Pb$_{3}$S$_{2}$Te in No. 164, ordering with P$\bar{3}$m1 symmetry, 33% of pairs unlike / r2SCAN / volume 29.2 Å³/atom
Hf2MoSiC4 in P3m1, P3m1 order with 20% unlike pairs / HSE06 / density of states within about 0.4 eV of the Fermi level 0.252 states/eV per atom
CaPbHgO$_{2}$Cl$_{2}$ in No. 8 / PBEsol / formation energy -1.58 eV/atom
BaSbAsO$_{6}$ in No. 162 / r²SCANh / theoretical band gap 4.29 eV
ordered Ge$_{0.5}$Si$_{0.5}$O$_{2}$ in No. 109, +3% (001) biaxial strain / PET-OMAD-S (machine-learned potential) / energy relative to the unstrained cell 17.84 meV/atom / mean in-plane stress, positive in tension 10.22 GPa
NbGe$_{7}$C$_{8}$ in No. 156 / r2SCAN / volume 12.2 Å³/atom
tetragonal perovskite strontium hafnium oxide, +0.75% axial strain in the [110] direction / LDA / mean electron effective mass 0.60 m_e
β-indium(II) selenide in No. 194, under +3.6% shear between [1$\bar{1}$00] and [11$\bar{2}$0] / HSE06+D3 / mean distance to the nearest neighbour 2.631 Å / shortest distance from In to its first shell of neighbours 2.631 Å / longest distance from In to its first shell of neighbours 2.789 Å